Calculated properties

At the DFT-PBEsol level, AuCs2H5 (I4mm, No. 107) shows an average electron effective mass of 0.74 mₑ.
At the DFT (LDA) level, Al2GaGeLa2 (P-6m2, No. 187) shows an electronic DOS in a window of about ±0.2 eV centered on the Fermi energy of 0.459 states/eV per atom.
According to DFT-PBEsol, AgCuHf2K2Se6 (Amm2, No. 38) has an atomic volume of 23.9 Å3/atom.
According to r²SCAN+rVV10, F5KPb2 (I4/mmm, No. 139) has an atomic volume of 17.0 Å3/atom.
At the DFT-PBEsol level, Au4Ba3La (P4/mmm, No. 123) shows an electronic DOS in a window of about ±0.2 eV centered on the Fermi energy of 0.825 states/eV per atom.
According to rev-vdW-DF2, NbS4Te2W2 (P3m1, No. 156) has an atomic volume of 20.9 Å3/atom.
According to DFT-PBEsol, Au4Mo (C2/m, No. 12) ((010)-plane biaxial strain: +2%, cell clamped out of plane) has a net spin moment of 0.00 μB/atom.
According to DFT-r2SCAN, Co3NbRuTa (R3m, No. 160) has a net spin moment of 0.84 μB/atom.
At the RPA@r²SCAN level, Ge3SiVW (C2, No. 5) shows an enthalpy of formation of -0.04 eV per atom.
According to HSE06+D3(BJ), Ca4PdCuZn2 (P-6m2) has an atomic volume of 26.6 Å3/atom.
According to r²SCAN+rVV10, C2H4N2NiO4 (P21/c, No. 14) (remark: not the ground state) has a net spin moment of 0.15 μB/atom.
At the PBEsol+SOC level, PtRhV2 (Cmmm, No. 65) shows an electronic DOS in a window of about ±0.2 eV centered on the Fermi energy of 0.913 states/eV per atom.
According to DFT-PBEsol, SnSiCo6Ge4 (P6/mmm) has a theoretical bandgap energy of 0.00 eV.
According to rVV10, C52H62Si2 (P-1, No. 2) (remark: doubtful: the cell isn't fully relaxed) has a wavenumber of the lowest-lying optical phonon at the Brillouin zone centre (negative if imaginary) of 20.34 cm^-1.
According to rev-vdW-DF2, ZrSnPt2Se8 (Pm) has a theoretical bandgap energy of 0.45 eV.
At the DFT-PBEsol level, Cd3Hg3S2Te4 (P3m1, No. 156) shows a wavenumber of the lowest-lying optical phonon at the Brillouin zone centre (negative if imaginary) of 17.88 cm^-1.